When the fourth transition state in the aqueous cleavage of the Si-O bond of SiF3-OSi(OH)F2 (a cluster model of SiO2) by HF (3 further explicit waters, etchant at 1 mol/L, associative path; at this point: Si-O breaks and H transfer) is calculated with ωB97M-V/SMD//B3LYP-D4, the WBI of the Si–O bond to the leaving group is 0.10, the partial charge on the central Si from IAO population analysis is 2.04 e and the IAO-derived partial atomic charge on the O being displaced is -0.89 e.
When Si at the Ga position (Si_Ga) in rhombohedral indium gallium zinc oxide [#160] is calculated with DFT-HSE06 (remark: a further charge may be stable; this method missed its lab check), the highest stable charge state is 1 e and the lowest stable charge state is 0.00 e.
We ran transition-state theory on r²SCAN+rVV10 on the reaction phenol → OPh* + H* (by O-H scission, opening one of the surface's Si-O bonds) on amorphous SiO2 with 4.1 OH per nm² (1.45 nm² cell, gas at 10 Pa) (remark: this method missed its lab check on sticking probabilities; a lower path may exist; one patch of a glass that a learned potential made; the adsorbed and transition states count from slightly different forms of the surface; the product can fall back, so it assumes a further step that takes 1 s; the slab has a lower form; with estimated vibrations) and found that its log10 of the site-normalised net rate (s⁻¹) at 150 °C, parallel reactions not considered is -5.9, its log10 of the site-normalised net rate (s⁻¹) at 250 °C, parallel reactions not considered is -5.3, its log10 of the site-normalised net rate (s⁻¹) at 350 °C, parallel reactions not considered is -6.4 and its log10 of the site-normalised net rate (s⁻¹) at 450 °C, parallel reactions not considered is -7.4.
We ran DFT-r2SCAN on Co at the Hf position (Co_Hf) in monoclinic hafnium oxide [#14] (overall spin moment 4 μB when the defect charge is -1, 3 μB when it is -2) and found that its ΔQ (-1/-2) is 1.75 amu^½ Å and its largest atom displacement on changing charge state, -1/-2 is 0.12 Å.
When acetone adsorbed on Si(100)-(2×1), with one Cl on each dimer atom (molecularly adsorbed at 0.85 per nm²) is calculated with HSE06-D3//r²SCAN+rVV10 (remark: not checked against measurements; at best metastable, as a reacted form is lower in r2SCAN+rVV10), the adsorbate binding energy E_b (more negative = stronger binding) is -0.27 eV.
When the recoil ejection of SiF2 from the surface of H-terminated Si0.5Ge0.5(100)-(2×1) (one H per dimer atom) after addition of 1.6 HF per nm² (kick along the outward normal to the group SiF2 as a whole, which has 1 Si-Si and 1 Si-Ge bonds to the surface and whose Si lies 1.45 Å below the highest atom, 1.22 nm² cell at 0 K, one trajectory after a recoil of 4.909 eV) is calculated with r²SCAN molecular dynamics, the Δz of SiF2 at 14.8 fs is 0.54 Å, the Δz of SiF2 at 29.8 fs is 1.01 Å, the Δz of SiF2 at 52.3 fs is 1.50 Å, the Δz of SiF2 at 107.8 fs is 2.00 Å, the Δz of SiF2 at 236.8 fs is 2.50 Å and the Δz of SiF2 at 341.8 fs is 3.00 Å.
When a Si dangling bond (backed by three Si, a centre of the Pb family) near the interface of interface between Si2N2O and Si(001) (0.8 Å into the Si from interface 1, total charge 0, reaction: Si• + HF → Si-F + H) is calculated with DFT-HSE06 (remark: one path at one site in one model; the released atom ends up bonded, not free; an end point may not be fully relaxed; the path dips below its start; not checked against measurements), the energy barrier from the initial state to the transition state is 0.84 eV and the reaction energy is -0.99 eV.
When the step NH3* + O* → NH2* + OH* on Ru(0001) with a preadsorbed O coverage of 11.8 nm⁻² (surface cell area 1.02 nm²) is calculated with harmonic transition-state theory on RPBE//rev-vdW-DF2, the log10 of the forward rate constant in s⁻¹ at 200 °C, per site at unit coverages is -8.3, the log10 of the forward rate constant in s⁻¹ at 300 °C, per site at unit coverages is -4.7, the log10 of the forward rate constant in s⁻¹ at 400 °C, per site at unit coverages is -2.1 and the log10 of the site-normalized backward rate constant in s⁻¹ at unit coverages, 300 °C is 4.1.
When Ni(iPr-amd)2 adsorbed on Al/Ni-terminated NiAl(110) precovered with 8.5 H per nm² (1.64 nm² cell, iPr-amd: N,N'-diisopropylacetamidinate) is calculated with r²SCAN+rVV10//rev-vdW-DF2 (remark: the same calculation in rev-vdW-DF2 missed its lab check on clean surfaces; it binds differently on the clean surface), the ΔE_ads relative to the clean surface (positive = weaker adsorption) is 1.10 eV.
When one Ne atom in amorphous Al2O3 (at one cell's lowest site, centred 2.34 Å from the nearest atom of the undisturbed glass, closest contact Ne to Al 2.38 Å) is calculated with r²SCAN on r²SCAN+rVV10 geometries (remark: not checked against measurements; a learned potential made the glass), the binding energy of the dissolved species in the host (free gas as zero, negative if bound) is 0.52 eV.
We ran rev-vdW-DF2 on SiH2Cl adsorbed on Si-terminated tetragonal MoSi2(112) precovered with 16.9 Si per nm² (1.24 nm² cell) (remark: the surface itself rearranges; the layer rearranges into a lower form than its reference; the layer has a lower arrangement that the search missed) and found that its shortest Si(adsorbate)–Si(surface) bond length is 2.34 Å, its silicon–hydrogen bond length in the adsorbate is 1.49 Å and its silicon–chlorine bond length in the adsorbate is 2.09 Å.
When the cyclic adsorbate cyclo[C(CHCH2)CHCHCHCHCH] on a Mo(111) slab is calculated with r²SCAN+rVV10//rev-vdW-DF2 (remark: the same calculation in rev-vdW-DF2 missed its lab check), the adsorption energy ΔE_ads (exothermic negative) is -3.64 eV and the formation energy with CH4(g) and H2(g) as reference states is 6.49 eV.
We ran r²SCAN+rVV10 on (Ca, Ta)-codoped w-GaN with Ca on 16.7% and Ta on 8.33% of cation sites (unstressed, disorder represented by a single Ga36Ca8Ta4N48 quasirandom cell) and found that its effective CN of Ga is 3.9, its average length of bonds to Ga is 1.956 Å, its effective CN of Ca is 4.0, its average length of bonds to Ca is 2.264 Å, its effective CN of Ta is 3.9 and its average length of bonds to Ta is 1.949 Å.
When clean C54-TiSi2(001) with adsorbed SiH2 (molecularly adsorbed at 0.64 per nm²) is calculated with optB88-vdW (remark: not checked against measurements; the thin slab distorts; the surface is metastable, as it has a lower form), the adsorbate binding energy E_b (more negative = stronger binding) is -3.42 eV.
We ran r²SCAN+rVV10 on a top Hf atom (originally bonded to 6 F) carrying 2 acac (the surface has 2 F fewer) on HfF4 surface with (100) orientation (1.52 nm² surface cell) (remark: a state may be metastable) and found that its Bader partial charge on the hafnium atom is 2.91 e, its combined Bader charge of the ligands is -1.14 e, its outward displacement Δz of the hafnium atom is 0.01 Å, its minimum bond length of the Hf atom to the surface is 2.07 Å and its remaining surface coordination of the Hf atom, ligands excluded is 5.
When gaseous SbH2(NEtMe) (name: (ethylmethylamido)dihydridoantimony) is calculated with binary-encounter-Bethe (BEB) theory on Hartree-Fock orbitals with an ωB97M-V threshold (remark: not checked against measurements), the total electron-impact ionization cross section at the peak is 15.8 Å² and the peak position of the electron-impact ionization cross section is 68 eV.
When the vacancy–H complex (v_Ga–H_i) in wurtzite gallium nitride [#186] (charge +1, spin 3/2, about Cs symmetry, nucleus: Ga with 4 N at 1.93 to 1.94 Å, 1.94 Å from the atom with the most spin, mean of 2 alike, the lower in isotropic coupling's size of 2 such) is calculated with DD-PBE0 on HSE06 geometries (remark: a state with opposed spins is lower; the ground state is unsure; the isotropic part lacks core polarization), the ⁶⁹Ga isotropic hyperfine coupling is -34.1 MHz and the ⁶⁹Ga anisotropic hyperfine parameter b (A∥ = a + 2b) is -0.41 MHz.
When substitutional Mo on Si sites at the Σ11 (113)[1-10] STGB in fluorite CoSi2 (GB solute coverage = 1.07 atoms nm⁻²) is calculated with DFT-r2SCAN, the minimum Mo-Co distance is 2.33 Å, the minimum Mo-Si distance is 2.58 Å and the expansion normal to the boundary relative to the clean boundary is 0.02 Å.
We ran DFT-HSE06 on an N vacancy near the interface of Si3N4 on the polar faces of Al0.25Ga0.75N (depth 0.8 Å in Al0.25Ga0.75N, interface 2 = N-polar (000-1) Al0.25Ga0.75N meeting Si3N4, 3 Ga + 1 Si nearest neighbours) (remark: one site in one model) and found that its net magnetic moment (spin only) in charge state -2 is 1 Bohr magnetons, its shortest distance between neighboring atoms across the vacancy, Si-Ga, charge state -2 is 2.36 Å and its maximum Hirshfeld spin moment on a single atom (Ga), charge state -2 is 0.26 Bohr magnetons.
When the reaction Ru(tmm)(CO)3 → RuC7H6O3* (in which the surface's Si-N bond parts; Ru(tmm)(CO)3 = tricarbonyl(trimethylenemethane)ruthenium) on amorphous Si2N2O (1.7 NH2/nm², 3.4 OH/nm², 3.4 NH/nm²) (1.18 nm² supercell) is calculated with rev-vdW-DF2//r²SCAN+rVV10 (remark: r2SCAN+rVV10 missed its lab check on barriers; its edge-sharing tetrahedra may be unusually reactive; one patch of a glass that a learned potential made; the slab has a lower form), the barrier height measured from the adsorbed state is 2.08 eV and the transition-state energy referenced to the reactants at infinite separation is 1.44 eV.
When Te_S point defect in suspended monolayer 1T-ZrS2 is calculated with r²SCAN+rVV10 (remark: such values missed their lab check), the E(0/2+) - E_VBM is 0.01 eV, the E_CBM - E(0/2+) is 1.53 eV and the charge-state transition energy E(+2/0) on the absolute vacuum scale is -6.79 eV.
When IrCp(CO)2 adsorbed on Ir(211) is calculated with r²SCAN+rVV10//rev-vdW-DF2 (remark: the same calculation in rev-vdW-DF2 missed its lab check on binding energies; a pose with a barely broken bond is lower; some starts fell apart, so it may be short-lived), the harmonic free energy of adsorption at 10 Pa and 200 °C is -4.06 eV, the harmonic free energy of adsorption at 10 Pa and 300 °C is -3.75 eV and the harmonic free energy of adsorption at 10 Pa and 400 °C is -3.44 eV.
We ran r²SCAN+rVV10 on polar orthorhombic (Pca21) HfO2 with In on 6.25% of the cation sites and compensating vacancies on 1.56% of the O sites (zero stress, single Hf30In2O63 SQS, single domain, axis 1 ∥ long axis, axis 3 ∥ P (fluorite reference)) (remark: not checked against measurements) and found that its elastic stiffness C44 is 92 GPa, its elastic stiffness C55 is 89 GPa and its elastic stiffness C66 is 125 GPa.
When the perovskite compound SrSnO3 (orthorhombic Pnma film, (110) epitaxy, isotropic in-plane strain 0%) is calculated with r²SCAN+rVV10 (remark: not checked against measurements; functionals give different space groups), the mean Sr–X distance (X = bonded atom) is 2.672 Å, the shortest Sr–ligand distance is 2.509 Å, the effective coordination number (ECN) of strontium is 8.4, the largest strontium shift from the ideal position is 0.16 Å, the mean Sn–X distance (X = bonded atom) is 2.057 Å and the shortest Sn–ligand distance is 2.055 Å.